Calculated properties

Within r2SCAN+rVV10, (0001)-oriented wurtzite Al₀.₆₇Sc₀.₃₃N between shorted (110)-oriented tungsten electrodes (8 cation planes thick, ordered alloy with zigzag chains of the rarer cation, bcc W strained to fit the film, abrupt single-domain model, with 2/3 N added for each outermost cation at its top interface, polarized toward the top interface) (remark: not checked against measurements) is found to have a zero-field out-of-plane polarisation of the structure at the film centre, referenced to the layered hexagonal structure of 111.4 μC/cm², a D-field in the middle of the film of 114.6 μC/cm², a mid-film ε_⊥ (vs. bulk clamped to the film's in-plane lattice) of 0.6 % and a mean bulk cation–anion polar displacement along the out-of-plane direction of 0.50 Å.
Within r2SCAN+rVV10, a shorted capacitor of polar (Pca21) Hf0.5Zr0.5O2 (001) between W(110) electrodes (8 cation planes thick, ordered alloy, bcc W strained to fit the film, abrupt single-domain model, polarization counted from cubic fluorite, with Pt in place of the metal of the electrode's first plane at its top interface, polarized away from the top interface) (remark: not checked against measurements; an electrode reconstructed) is found to have a P_z(mid-film structure) − P_z(cubic fluorite) at zero field of 52.8 μC/cm², a D-field in the middle of the film of 52.3 μC/cm² and a mid-film ε_⊥ (vs. bulk clamped to the film's in-plane lattice) of -0.1 %.
a slab of Pca2_1 Hf₀.₅Zr₀.₅O₂(111) in contact on both sides with the (111) surface of short-circuited platinum electrodes (6 cation planes thick, ordered alloy, fcc Pt strained to fit the film, abrupt single-domain model, polarization counted from cubic fluorite, with Si in place of all the outermost cations at its top interface, polarized toward the top interface) was studied in r2SCAN+rVV10 (remark: not checked against measurements; an electrode reconstructed), where its P_z(mid-film structure) − P_z(cubic fluorite) at zero field equals 27.6 μC/cm² and its mid-film ε_⊥ (vs. bulk clamped to the film's in-plane lattice) equals 0.1 %.
a shorted FeCAP made of (111)-oriented Pca21 ZrO₂ and Ru(0001) electrodes (6 cation planes thick, hcp Ru strained to fit the film, abrupt single-domain model, polarization counted from cubic fluorite, with 1/2 N added for each outermost cation at its top interface, polarized toward the top interface) was studied in r2SCAN+rVV10 (remark: not checked against measurements), where its P_z(mid-film structure) − P_z(cubic fluorite) at zero field equals 38.3 μC/cm², its D-field in the middle of the film equals 39.4 μC/cm², its mid-film ε_⊥ (vs. bulk clamped to the film's in-plane lattice) equals -0.2 % and its mean bulk cation–anion polar displacement along the out-of-plane direction equals 0.17 Å.
a (001)-oriented ferroelectric PbZr₀.₅Ti₀.₅O₃ film (P4mm) sandwiched between short-circuited VN(001) electrodes (17 cation planes thick, ending in PbO, ordered alloy, rock-salt VN strained to fit the film, abrupt single-domain model) was studied in r2SCAN+rVV10 (remark: not checked against measurements; carriers spilled into the film in r2SCAN+rVV10, so barriers and fields reflect a pinned band edge, not the interface), where its P_z(E = 0) of the mid-film structure equals 88.9 μC/cm² and its D-field in the middle of the film equals 90.1 μC/cm².
the bottom Pt(111) / wurtzite Al₀.₆₇Sc₀.₃₃N (0001) / top W(110) capacitor at short circuit (8 cation planes thick, ordered alloy with zigzag chains of the rarer cation, fcc Pt and bcc W strained to fit the film, abrupt single-domain model, polarized away from the top interface) was studied in r2SCAN+rVV10 (remark: not checked against measurements; an electrode reconstructed), where its zero-field out-of-plane polarisation of the structure at the film centre, referenced to the layered hexagonal structure equals 112.6 μC/cm², its D-field in the middle of the film equals 116.1 μC/cm² and its mid-film ε_⊥ (vs. bulk clamped to the film's in-plane lattice) equals 0.7 %.
Within r2SCAN+rVV10, a slab of Pca2_1 Hf₀.₅Zr₀.₅O₂(111) in contact on both sides with the (111) surface of short-circuited rhodium electrodes (6 cation planes thick, ordered alloy, fcc Rh strained to fit the film, abrupt single-domain model, polarization counted from cubic fluorite, with 1/2 O added and 1/2 H added for each outermost cation at its top interface, polarized away from the top interface) (remark: not checked against measurements) is found to have a P_z(mid-film structure) − P_z(cubic fluorite) at zero field of 30.6 μC/cm², a D-field in the middle of the film of 30.4 μC/cm², a mid-film ε_⊥ (vs. bulk clamped to the film's in-plane lattice) of 0.0 % and a mean bulk cation–anion polar displacement along the out-of-plane direction of 0.17 Å.
(0001)-oriented wurtzite Al₀.₆₇Sc₀.₃₃N between shorted (111)-oriented platinum electrodes (8 cation planes, zigzag-chain alloy, strained fcc platinum electrodes, atomically sharp interfaces, single domain, Nb interlayer substituting the first metal plane of the top electrode, polarization pointing away from the top electrode) was studied in r2SCAN+rVV10 (remark: not checked against measurements; an electrode reconstructed), where its zero-field out-of-plane polarisation of the structure at the film centre, referenced to the layered hexagonal structure equals 113.4 μC/cm², its D-field in the middle of the film equals 117.6 μC/cm² and its mid-film ε_⊥ (vs. bulk clamped to the film's in-plane lattice) equals 0.9 %.